Computed values

According to HSE06, interstitial Ir in β-Si3N4 (P63/m) (charge 0, spin 1/2, about C1 symmetry, nucleus: N with 3 Si at 1.74 to 1.79 Å and 1 Ir at 2.43 Å, 2.43 Å from the atom with the most spin) has an isotropic part of the nitrogen-14 hyperfine tensor of 29.0 MHz, an axial part b of the ¹⁴N hyperfine interaction (A∥ = a_iso + 2b) of 6.62 MHz, a ¹⁴N nuclear quadrupole coupling constant of -1.37 MHz, a ηQ of 0.37, a Voronoi spin population of the atom of 0.123 electrons and a s-projected spin magnetization within the atom's PAW sphere of 0.011 electrons. According to LAK on r2SCAN geometries, a Zn atom (bonded to 4 O; 3.87 Å from the defect) at an O vacancy (charge +2; the missing O was bonded to 1 Ga and 3 Zn; nearest metals Zn at 2.1 Å, Zn at 2.3 Å, Zn at 2.5 Å, Ga at 3.1 Å and Zn at 3.3 Å) in amorphous oxide of Ga and Zn in the atomic ratio 1:2 (remark: such values missed their lab check; a learned potential made the glass; includes a lasting rearrangement of the glass) has a ⁶⁷Zn NQCC (C_Q) of 23.6 MHz. According to DD-r2SCAN, the As-H pair (As_Ga–H_i) in cubic GaAs (net spin 0 μB at charge +1 and 1 μB at charge 0, in a metastable form at charge +1) (remark: one charge is never the lowest (negative U); such values missed their lab check) has a FWHM at 0 K of the luminescence from electron capture by a centre of charge +1 of 0.13 eV and a PL band width W(0 K) for hole capture by the 0 state of 0.12 eV. At the PBE0-D3(BJ)/SMD//B3LYP-D4 level, H3O⁺-mediated Si–O bond hydrolysis in Si(OSiH3)2F–OSiH3 (SiO2 cluster model) in aqueous solution (3 further explicit waters, etchant at 1 mol/L, associative path) (remark: this method missed its lab check; probably too high, as the hydronium must stay beside the bond) shows a ΔG for forming the first intermediate, an adduct, from the separate reactants at 25 °C of 76.5 kJ/mol, a Gibbs free energy of TS2 (2 H transfers) relative to the separated reactants at 25 °C of 90.0 kJ/mol, a ΔG(IM2) relative to isolated reactants (adduct, T = 25 °C) of 82.1 kJ/mol and a Gibbs free energy change for forming the third intermediate (adduct) from the isolated reactants at 25 °C of 82.2 kJ/mol. At the PBE0-D3(BJ)/SMD//B3LYP-D4 with 12 explicit outer waters level, the aqueous equilibrium [Sn(NH3)(H2O)4]²⁺ ⇌ [Sn(NH3)(OH)(H2O)2]⁺ + H2O + H⁺ (remark: the same calculation in ωB97M-V/SMD missed its lab check; the method's mean absolute error on like measurements is 2.2 log units) shows a pKa (25 °C) of 0.4. According to B3LYP-D4/C-PCM, Si–Ge oxidation by H2O2(aq) in SiGe modeled as the SiH2(GeH3)-GeH3 cluster (no further explicit waters, etchant at 1 mol/L, one-step oxidation) (remark: this method missed its lab check; ωB97M-V's barriers for Ge and SiGe are far above those from measured etch rates) has a ΔG at 25 °C from the lower to the upper of the two points defining the ωB97M-V barrier of 170.4 kJ/mol. At the r2SCAN level, an added chlorine atom in amorphous TiSi (in one cell, at the highest saddle of the easiest endless path, with nearby atoms Ti 2.22, Ti 2.43, Si 2.53, Ti 2.75 Å away, without zero-point energy) (remark: not checked against measurements; a saddle's energy may be too low, if the glass itself settled; an unconverged hop may be higher; for H in metallic glasses such barriers are mostly above the measured ones; a learned potential made the glass) shows an activation energy of permeability (per atom, from Cl2 gas) of 1.95 eV. At the ωB97M-V/SMD//B3LYP-D4 level, Si-O cleavage by aqueous acetic acid in a Si(OH)F2-OSiH3 cluster representing SiO2 (3 further explicit waters, etchant at 1 mol/L, associative path) (remark: this method missed its lab check) shows a ΔG of the adduct intermediate with respect to the separate reactants at 25 °C of 35.0 kJ/mol and a Gibbs energy ΔG of the post-reactive complex relative to the reactants at infinite separation (25 °C) of 42.2 kJ/mol. According to harmonic transition-state theory on RPBE//rev-vdW-DF2, the reaction CH3OH* → CH2OH* + H* on Rh(211) precovered with 1.7 hfac per nm² (1.78 nm² cell, hfac: hexafluoroacetylacetonate) (remark: the layer has a lower arrangement that the search missed; the layer rearranges into a higher form than its reference, and a lower one may exist; the search may have missed a lower arrangement of the layer) has a log10(kf/s⁻¹) at 200 °C of 0.0, a log10(kf/s⁻¹) at 300 °C of 2.0, a log10(kf/s⁻¹) at 400 °C of 3.5 and a log10 of the reverse rate constant in s⁻¹ at 300 °C, per site at unit coverages of 1.5. According to HSE06, Ca on Ga's site in β-Ga2O3 (C2/m) (charge 0, spin 1/2, on the Ga site with 6 O at a mean 2.00 Å, about C1 symmetry, nucleus: O with 3 Ga at 1.84 to 1.97 Å, 2.81 Å from the atom with the most spin) has a ¹⁷O A_iso of -12.1 MHz, a ¹⁷O anisotropic HFCC A_aniso (A∥ = A_iso + 2A_aniso) of -10.2 MHz, an oxygen-17 quadrupole coupling constant (QCC) of 4.29 MHz, a ηQ of 0.49, a Voronoi spin population of the atom of 0.056 electrons and a s-projected spin magnetization within the atom's PAW sphere of 0.002 electrons. According to HSE06, V_O + H near the interface of a-HfO2 on a-SiO2 (2.0 Å into the amorphous HfO2 from interface 1) (remark: one site in one model; the glass itself may hold the carrier; includes a wider rearrangement of the stack; this method missed its lab check) has a (+1/-1) charge transition level above the VBM of amorphous HfO2 of 4.71 eV and a (-1/-3) charge transition level above the VBM of amorphous HfO2 of 4.93 eV. At the r2SCAN+rVV10//rev-vdW-DF2 level, splitting of HfH(NH2)Cl* into HfHCl* + NH2* on the mixed hafnium/nitrogen-terminated HfN(100) surface (remark: this method puts whole depositions too far uphill) shows an energy of reaction with all species adsorbed separately of 0.79 eV. At the LAK on r2SCAN geometries level, an O atom (bonded to 4 Zn; 3.18 Å from the defect) at interstitial H (charge +1; as a hydroxyl; nearest metals Zn at 2.3 Å, Zn at 2.4 Å, Zn at 2.6 Å, Zn at 2.7 Å and Zn at 2.8 Å) in amorphous oxide of In and Zn in the atomic ratio 1:5 (remark: such values missed their lab check; a learned potential made the glass; includes a lasting rearrangement of the glass) shows a ¹⁷O C_Q of -1.80 MHz. At the optB88-vdW//rev-vdW-DF2 level, decomposition of adsorbed Co(CO)3(NO) to adsorbed Co(CO)2(NO) and adsorbed CO on the Co(0001) surface (remark: this method puts whole depositions too far uphill; a ligand is bound by another atom than usual) shows an energy of reaction with all species adsorbed separately of -0.17 eV. At the HSE06 ΔSCF on r2SCAN+rVV10 geometries level, a Cl atom (in Cl3Ti; bonded to Ti; one of 3 alike) of the adsorbed product of the step TiCl4 → TiCl3* + Cl* on pristine InP(110) (coverage 0.68 per nm²) (remark: not checked against measurements; the product may have lower forms) shows a Cl 2p3/2 binding energy minus that of Cl bonded to Ti in gaseous TiCl4 of -1.57 eV. According to G0W0@ωB97X-D3(BJ)//ωB97X-D3(BJ), gaseous Ti(SH)3 (name: tris(sulfanyl)titanium) (remark: not checked against measurements) has a vertical ionization energy from occupied level 7 (counted from the HOMO, degenerate levels as one) of 14.3 eV and a vertical ionization energy from occupied level 8 (counted from the HOMO, degenerate levels as one) of 22.1 eV. At the PBEsol ΔSCF on HSE06 geometries level, a Si atom (bonded to 4 O at 1.60 to 1.63 Å; 3.7 Å from the defect's centre; 1.7 Å into the amorphous SiO2 from the interface) at interstitial H (charge 0; spin moment 1 μB; 2.0 Å into the amorphous SiO2 from the interface) in a stack of SiO2-on-silicon system with (111) substrate orientation (remark: atoms' shifts narrowly missed their lab check; one small model of the interface; a bond of the stack has broken; the frozen core made Si's shifts 12% too large in test molecules) shows a Si 2p core-level shift in the initial-state approximation, with respect to the same atom in the absence of the defect of 0.01 eV and a Si 2p ΔBE, final-state part (with defect minus without, same atom) of -0.01 eV. At the DD-PBE0 on HSE06 geometries level, Al on Zr's site next to La on Hf's site in HfZrO4 (Pc) (polar orthorhombic phase, Hf and Zr in alternate (001) planes, charge -1, spin 1/2, about C1 symmetry, nucleus: Hf with 7 O at 2.05 to 2.20 Å, 3.27 Å from the atom with the most spin) (remark: this charge is never the stable one) shows a Voronoi spin population of the atom of -0.004 electrons. At the BEEF-vdW on rev-vdW-DF2 geometries level, an ordered monolayer of the amine C10H6F17N (R-NH2 → RNH2*, R = 1H,1H,2H,2H-perfluorodecyl) on clean copper (110) surface (3.72 molecules per nm², 2 per cell) (remark: not checked against measurements; a thicker slab binds a little more weakly) shows a monolayer formation energy per molecule from the uncoated substrate and the vapor (negative values favorable) of -1.48 eV. According to ωB97X-D3(BJ), the transition state of the gas-phase abstraction Ni(EtCp)2 + CH3 → Ni(cyclo[C(CH2CH2)CHCHCHCH])(EtCp) + CH4 (doublet path) (remark: spin-contaminated) has an abs(ν_imag) of 1826 cm-1, a Σq_Hirshfeld (atoms of reactant 1) of 0.03 e and a spin density summed over the first reactant's atoms of 1.49. According to PBEsol with a finer k-mesh on r2SCAN+rVV10 geometries, (111)-oriented polar orthorhombic ZrO2 (space group Pca2_1) between short-circuited (0001)-oriented ruthenium electrodes (6 cation planes thick, hcp Ru strained to fit the film, abrupt single-domain model, polarization counted from cubic fluorite, with 1/2 N added for each outermost cation at its top interface, polarized away from the top interface) (remark: not checked against measurements; includes any change in the interface's reconstruction) has an energy relative to the stoichiometric interface (N2 reference at 0 K, uncorrected) of -0.51 eV per N added. At the rev-vdW-DF2 level, the reaction NbI5* → NbI4* + I* on Si-terminated NbSi2(10-12) precovered with 3.3 N(CH3)2 per nm² (1.53 nm² cell) (remark: this method missed its lab check on clean surfaces' barriers; the barrier may be too high, as the path starts above the reactants' lowest state; the saddle has no imaginary mode on a rigid slab; the surface itself rearranges; the layer rearranges into a higher form than its reference, and a lower one may exist; the search may have missed a lower arrangement of the layer) shows a forward barrier Ea,fwd, referenced to the adsorbed reactant of 0.99 eV, an Ea,app (from the gas-phase reactant) of -1.69 eV and a difference in gas-referenced transition-state energy between the covered and clean surfaces (covered − clean) of 1.79 eV. At the rev-vdW-DF2 level, adsorbed Al(CH3)2Cl on Al-terminated RuAl(100) carrying 5.6 pre-adsorbed Cl per nm² (1.07 nm² cell) (remark: the search may have missed a lower arrangement of the layer) shows an adsorbate net charge from Bader charge analysis of -0.27 e, a ΔΦ_ads of -0.42 eV and a maximum harmonic vibrational wavenumber of the adsorbate of 3008 cm-1. At the r2SCAN molecular dynamics level, the recoil ejection of HfCl from the surface of reconstruction of clean monoclinic HfO2(001) in which 2 Cl were then put in place of O at 5.7 per nm² (kick along the outward normal to the group HfCl as a whole, which has 2 Hf-O and 3 Hf-Cl bonds to the surface and whose Hf lies 2.26 Å below the highest atom, 1.06 nm² cell at 0 K, one trajectory after a recoil of 10.42 eV) (remark: may be off, as the trajectory didn't conserve energy well) shows a HfCl2O desorption angle, measured from the normal as it comes clear of 37 degrees, an in-plane centre-of-mass kinetic energy of the HfCl2O group as it comes free of 0.17 eV, a rovibrational kinetic energy of HfCl2O as it clears the surface of 1.03 eV, an E_kin of the slab at the instant the ejected HfCl2O clears the surface of 2.31 eV and a maximum displacement magnitude among slab atoms when the HfCl2O has just cleared the surface of 1.38 Å. According to PBEsol, the band of the O-H stretch of weakly hydrogen-bonded OH bonded to three La (the higher in wavenumber of 2 such; 2 modes per cell) at the reacting site after the step O-H* + HfCl4 → O-HfCl3* + HCl on hydroxylated h-La2O3(0001) (10.0 OH nm⁻²) (1.2 nm² cell) (remark: not checked against measurements; one of several forms of this termination; the product may have lower forms) has an infrared intensity per cell for polarization perpendicular to the surface of 54 km/mol. According to HSE06 ΔSCF on r2SCAN+rVV10 geometries, a surface Zr atom (bonded to 7 O and H; 1.2 Å below the adsorbate-free surface's top heavy atom) beside intact adsorbed SiH2(NEt2)2 on (-111)-oriented monoclinic ZrO2 after surface hydroxylation (4.5 × 10¹⁴ OH/cm² in bridging sites) (coverage 0.75 per nm²) (remark: its lab check passed, but had no case like this; a bond of the surface opens; less sure for a transition metal in a compound) has a Zr 3d5/2 BE shift from the substrate signal of 0.25 eV. According to RPBE//r2SCAN+rVV10, the removal of one surface atom as WO2Cl2(g) on Cl/O/W(110) (3.5 Cl nm⁻² adsorbed after ½ ML O in threefold hollows with 2×1 order) (1.13 nm² cell) (remark: not checked against measurements; an upper bound) has a lowest removal energy found among the sites, with any ligands supplied by the surface of 5.09 eV. At the RPBE//rev-vdW-DF2 level, Si2H6(ads) → 2 SiH3(ads) on Ru(0001) with 5.9 preadsorbed Cl atoms per nm² (1.02 nm² cell) (remark: an adsorbate has partly split; it may split as it lands; the barrier may be too low, as DFT didn't follow the whole path) shows a forward barrier Ea,fwd, referenced to the adsorbed reactant of 0.51 eV. According to PBEsol ΔSCF on r2SCAN+rVV10 geometries, a C atom (in a molecule with no bond to the surface; bonded to 2 C and Si) of intact adsorbed SiPh(OMe)3 on (101)-oriented α-cristobalite SiO2 with surface concentrations of 2.4 × 10¹⁴ OSi(CH3)3/cm² and 2.4 × 10¹⁴ OH/cm² (coverage 0.61 per nm²) (remark: its lab check passed, but had no case like this; one of several forms of this termination) has an EB(C 1s) (adsorbate-free surface E_vac = 0, calibrated to one experimental line) of 289.52 eV. At the DD-PBE0 on HSE06 geometries level, a Sc-for-Sn substitution in rutile SnO2 (P42/mnm) (charge 0, spin 1/2, about Cs symmetry, nucleus: Sn with 6 O at 2.01 to 2.18 Å, 2.18 Å from the atom with the most spin) (remark: the isotropic part lacks core polarization) shows a Fermi contact term of the ¹¹⁹Sn hyperfine interaction of 101 MHz and an axial component b of the tin-119 hyperfine tensor (A∥ = A_iso + 2b) of 5.44 MHz. According to r2SCAN, the P-H pair (P_C–H_i) in 4H-SiC (P63mc) (on the quasi-cubic site of C, net spin 0 μB at charge +2 and 1 μB at charge +1, in a metastable form at charge +1) (remark: one charge is never the lowest (negative U); it has rearranged away from the named sites; the pair isn't bound at some charges; such values missed their lab check) has a reorganisation energy λ for q = +2, starting at the q = +1 equilibrium geometry of 0.34 eV, a dimensionless Huang–Rhys coupling constant S for the defect relaxing in charge state +2 from its charge +1 geometry of 5.9, a ħω_eff, charge state q = +2, along the +2/+1 configuration coordinate of 49 meV, a ħω_eff, charge state q = +1, along the +2/+1 configuration coordinate of 51 meV and a PL band width W(0 K) for hole capture by the +1 state of 0.31 eV. At the PBEsol level, the band of the twist of SiH2 bonded to two Si (mixed with the wag of SiH2 bonded to two Si; rock of SiH3 bonded to Si; one mode per cell) at the reacting site after the step Si2H6(g) → Si2H5* + H* (at the two atoms of one dimer (bare Si and bare Si)) on clean Si0.5Ge0.5(001)-2×1 (2.5 nm² cell) (remark: not checked against measurements; the product may have lower forms) shows an infrared intensity per cell for polarization perpendicular to the surface of 11 km/mol.